interstitial B at the coincidence interface of Si-terminated CoSi2(111) with β-Si3N4(0001), one solute atom per 0.49 nm², matched at 4:1 surface cells, rotated by 0°, Si3N4 strained by -1.2% and -1.2% by r2SCAN (remark: not checked against measurements; an idealized interface, with no sites tried inside the Si3N4; the fracture surfaces are metastable; includes a transfer of charge that parted faces wouldn't have) -> energy to move a solute from an interstitial site in bulk CoSi₂ to the Si₃N₄ fracture surface (negative if bound) -3.81 eV
interstitial F at the coincidence interface of Si-terminated CoSi2(111) with N-terminated wurtzite AlN(000-1), one solute atom per 1.10 nm², matched at 9:13 surface cells, rotated by 13.9°, AlN strained by 0.7% and 0.7% by r2SCAN (remark: not checked against measurements; an idealized interface, with no sites tried inside the AlN; a lower, rearranged form isn't counted; a lower, rearranged form on a fracture surface isn't counted; the conductor would break within itself first) -> EFS^seg, bulk CoSi₂ interstitial site to CoSi₂ fracture surface (negative if bound) -4.43 eV
interstitial N at the coincidence interface of Si-terminated CoSi2(111) with N-terminated WC-type TaN(0001), one solute atom per 0.86 nm², matched at 7:12 surface cells, rotated by 10.9°, TaN strained by -2.2% and -2.2% by r2SCAN (remark: not checked against measurements; an idealized interface, with no sites tried inside the TaN; a lower structure may exist; the clean interface may be only metastable; the conductor would break within itself first; the fracture surfaces are metastable) -> energy to move a solute from an interstitial site in bulk CoSi₂ to the TaN fracture surface (negative if bound) -1.03 eV
N (interstitial) at the CoSi₂/3C-SiC coincidence interface ((111)∥(111), both Si-terminated), one solute atom per 1.10 nm², matched at 9:13 surface cells, rotated by 13.9°, SiC strained by 1.5% and 1.5% by r2SCAN (remark: not checked against measurements; an idealized interface, with no sites tried inside the SiC) -> EFS^seg, bulk CoSi₂ interstitial site to CoSi₂ fracture surface (negative if bound) -1.34 eV